DFT results

Task: estimate the PBE+D3(BJ) result for NbS₂ [R-3m].
Answer: N(E) within ~0.2 eV of E_F 0.563 states/eV per atom and mean Fermi velocity ⟨v_F⟩ 4.577 10⁵ m/s

Q: What does GGA-PBE give for a fcc Pt(111) slab (thickness t = 9.2 Å)?
A: The N(E) within ~0.2 eV of E_F is 1.927 states/eV per atom.

Task: estimate the GGA-PBE result for the (100) surface of Ru2PSb [Pmn21] (6.3 Å film).
Answer: N(E) within ~0.2 eV of E_F 0.592 states/eV per atom

Q: What does r2SCAN+D3(BJ) give for a freestanding sheet of VSe₂ [P-3m1] (2-layer)?
A: The N(E) within ~0.2 eV of E_F is 0.783 states/eV per atom.

Q: What does GGA-PBEsol give for the (110) surface of B2 CoFe [Pm-3m] (7.9 Å film)?
A: The N(E) within ~0.2 eV of E_F is 0.697 states/eV per atom, the spin polarization near the Fermi level is -53.28 % and the highest spin moment of any atom is 2.839 μB.

Task: estimate the LDA result for a Co₂Cu(100) slab [C2/m] (thickness t = 9.0 Å).
Answer: N(E) within ~0.2 eV of E_F 0.992 states/eV per atom, spin polarization near the Fermi level -60.97 % and highest spin moment of any atom 1.606 μB

Q: What does GGA-PBEsol give for an Y₂Mn₂AlSb(010) slab [Amm2] (thickness t = 7.9 Å)?
A: The N(E) within ~0.2 eV of E_F is 0.851 states/eV per atom, the spin polarization near the Fermi level is -40.27 % and the highest spin moment of any atom is 3.249 μB.

Q: What does GGA-PBEsol give for a RuPb₂(100) slab [P4₂/mnm] (thickness t = 13.5 Å) (remark: doubtful)?
A: The N(E) within ~0.2 eV of E_F is 0.451 states/eV per atom.

Q: What does PBE+D3 give for MgAg₂Al [Fm-3m]?
A: The N(E) within ~0.2 eV of E_F is 0.206 states/eV per atom and the mean Fermi velocity ⟨v_F⟩ is 13.54 10⁵ m/s.

Task: estimate the GGA-PBE result for a B1 HfN(001) slab (thickness t = 9.1 Å).
Answer: N(E) within ~0.2 eV of E_F 0.466 states/eV per atom

Task: estimate the r²SCAN result for a film, in (10-10) orientation, of Ta₂C (ca. 8 Å thick, outermost tantalum exchanged for titanium).
Answer: N(E) within ~0.2 eV of E_F 0.482 states/eV per atom and spin polarization near the Fermi level 40.35 %

Task: estimate the r²SCAN result for the (11-20) surface of ZrWC [P3m1] (6.3 Å film).
Answer: N(E) within ~0.2 eV of E_F 0.545 states/eV per atom

Task: estimate the vdW-DF-cx result for a W₃MoSi₈(010) slab [Cmmm] (thickness t = 11.8 Å).
Answer: N(E) within ~0.2 eV of E_F 0.463 states/eV per atom

Q: What does r²SCAN give for a PtAgCuZn(110) slab [Pmm2] (thickness t = 6.7 Å)?
A: The N(E) within ~0.2 eV of E_F is 0.393 states/eV per atom.

Task: estimate the GGA-PBEsol result for ScTaC₂ [R-3m].
Answer: N(E) within ~0.2 eV of E_F 0.149 states/eV per atom, VRH shear modulus G 183.1 GPa, VRH-averaged elastic modulus E 440.2 GPa, elastic constant C11 498.3 GPa, elastic constant C12 120.3 GPa and elastic constant C13 131.8 GPa

Q: What does r²SCAN give for a film, in (001) orientation, of Ru₂Al₃ (ca. 7 Å thick, outermost aluminum exchanged for germanium) (remark: doubtful)?
A: The N(E) within ~0.2 eV of E_F is 0.526 states/eV per atom.

Q: What does LDA give for the (010) surface of CoNiAlAs [Pmc21] (5.7 Å film)?
A: The N(E) within ~0.2 eV of E_F is 0.682 states/eV per atom.

Q: What does GGA-PBEsol give for a TiVGe₄(110) slab [F222] (thickness t = 6.4 Å)?
A: The N(E) within ~0.2 eV of E_F is 0.633 states/eV per atom.

Task: estimate the r²SCAN result for a film, in (001) orientation, of AgCuSn (ca. 13 Å thick, outermost tin exchanged for palladium) (remark: doubtful).
Answer: N(E) within ~0.2 eV of E_F 0.258 states/eV per atom

Task: estimate the GGA-PBE result for a (001) film of AuSn4 (about 10 Å thick, with Ga for the outermost Sn).
Answer: N(E) within ~0.2 eV of E_F 0.498 states/eV per atom

Q: What does PW91 give for a CdZnO₂(110) slab [P4/mmm] (thickness t = 9.1 Å)?
A: The N(E) within ~0.2 eV of E_F is 0.040 states/eV per atom.

Task: estimate the SCC-DFTB (tight binding) result for 3C-Ag.
Answer: N(E) within ~0.2 eV of E_F 0.337 states/eV per atom and mean Fermi velocity ⟨v_F⟩ 11.67 10⁵ m/s

Task: estimate the r²SCAN result for a TiCo(110) slab [Pm-3m] (thickness t = 6.2 Å) (remark: doubtful).
Answer: N(E) within ~0.2 eV of E_F 0.597 states/eV per atom, spin polarization near the Fermi level -3.28 % and highest spin moment of any atom 1.185 μB

Q: What does r2SCAN+D3(BJ) give for AgCu₂Sn [P-6m2]?
A: The N(E) within ~0.2 eV of E_F is 0.396 states/eV per atom and the mean Fermi velocity ⟨v_F⟩ is 9.891 10⁵ m/s.